crystal; symmetry; case; functional; remark; result
lanthanum bismuth telluride LaBiTe; P4/nmm, #129; Se atom occupying a Te lattice site (Se_Te), 1 in 8; HSE06; -; calculated electronic gap between occupied and empty levels 0.000 eV
NiCsC2N2Br; I4/mmm, #139; neutral vacancy on the N sublattice (V_N), 28-atom cell; BEEF-vdW; -; calculated electronic gap between occupied and empty levels 0.000 eV
Ge7S2Se3Te2; Cm, #8; neutral vacancy on the S sublattice (V_S) (site 2 of 2), 42-atom cell; LDA; -; calculated electronic gap between occupied and empty levels 0.000 eV
lithium tin bismuth selenide LiSn2BiSe4; P2/m, #10; neutral antisite Bi on the Sn sublattice (Bi_Sn) (site 1 of 2), 32-atom cell; GGA-PBEsol; -; calculated electronic gap between occupied and empty levels 0.000 eV
rubidium telluride RbTe; Pbam, #55; Sr atom occupying a Rb lattice site (Sr_Rb), 1 in 16; r2SCAN+D4; doubtful: a missing or small moment may come from starting with too little spin, or none; calculated electronic gap between occupied and empty levels 0.000 eV
wolframite nickel tungstate; -; Fe atom occupying a Ni lattice site (Fe_Ni), 1 in 4; PBE0-1/3; -; "calculated electronic gap between occupied and empty levels 2.879 eV; M_tot per cell 10 μB; largest on-site spin moment 3.664 μB"
SnGe14Si; P3m1, #156; neutral antisite Si on the Sn sublattice (Si_Sn), 64-atom cell; GFN1-xTB (tight binding); -; calculated electronic gap between occupied and empty levels 0.000 eV
Li3TaO4 (lithium orthotantalate); C2/m, #12; neutral vacancy on the Ta sublattice (V_Ta), 48-atom cell; revPBE0; -; "calculated electronic gap between occupied and empty levels 0.000 eV; M_tot per cell 5 μB; largest on-site spin moment 0.994 μB"
hexagonal LiO; P63/mmc; As substituting for O, 25% As; HSE06; -; "calculated electronic gap between occupied and empty levels 0.000 eV; M_tot per cell 0.920 μB; largest on-site spin moment 0.448 μB"
magnesium cadmium selenide MgCd2Se3; C2/m, #12; Bi atom occupying a Se lattice site (Bi_Se) (next to 5 Cd and 1 Mg), 1 in 18; r²SCAN; -; calculated electronic gap between occupied and empty levels 0.000 eV
Ca2IrNiO6; C2/m; Ru substituting for Ir, 1 in 4; r2SCAN+rVV10; -; calculated electronic gap between occupied and empty levels 0.000 eV
cadmium mercury telluride CdHg5Te6; P3m1, #156; -; HSE06; -; calculated electronic gap between occupied and empty levels 0.074 eV
scandium indium nitride Sc3InN4; Cmmm, #65; C atom occupying a N lattice site (C_N) (site 3 of 4), 1 in 16; HSE06; -; calculated electronic gap between occupied and empty levels 0.000 eV
HfS3 (hafnium trisulfide); P2_1/m, #11; In atom occupying a S lattice site (In_S) (site 1 of 3), 8.33% In; rVV10; -; calculated electronic gap between occupied and empty levels 0.000 eV
strontium titanium niobium oxide SrTi2Nb2O6; P4/mmm, #123; neutral vacancy on the O sublattice (V_O) (4-fold site), 33-atom cell; HSE06; -; calculated electronic gap between occupied and empty levels 0.124 eV
AlGaAsSb; R3m, #160; neutral antisite Sb on the Al sublattice (Sb_Al) (next to 3 As and 1 Sb), 32-atom cell; HSE06; -; calculated electronic gap between occupied and empty levels 0.000 eV